First-principles data

Within r2SCAN, an O atom (bonded to 2 Ga and 1 Zn; 3.88 Å from the defect) at interstitial H (charge -1; as a hydroxyl; nearest metals In at 2.4 Å, Zn at 2.5 Å, Ga at 2.6 Å, Zn at 2.9 Å and In at 3.0 Å) in am-InGaZnO₄ (remark: not checked against measurements; a learned potential made the glass; the structure isn't a minimum in HSE06; it may ionize in a larger cell; metals trap two of the electrons, and in HSE06 such forms are almost never as stable as charge +1; without the cell's charged background, about 0.2 eV higher per unit of positive charge; with the core hole its sign may differ) is found to have an initial-state O 1s binding-energy shift (relative to its element's mean in the defect-free film) of 0.05 eV and an initial-state O 1s binding-energy shift (relative to the same atom without the defect) of 0.28 eV.

Within r2SCAN, an O atom (bonded to 3 Ga; 3.51 Å from the defect) at interstitial H (charge +1; as a hydroxyl; nearest metals Ga at 2.5 Å, Ga at 2.6 Å, Ga at 2.9 Å, Ga at 3.0 Å and Ga at 3.3 Å) in amorphous Ga2O3 (remark: not checked against measurements; a learned potential made the glass; without the cell's charged background, about 0.2 eV higher per unit of positive charge; with the core hole its sign may differ) is found to have an initial-state O 1s binding-energy shift (relative to its element's mean in the defect-free film) of -0.36 eV and an initial-state O 1s binding-energy shift (relative to the same atom without the defect) of 0.20 eV.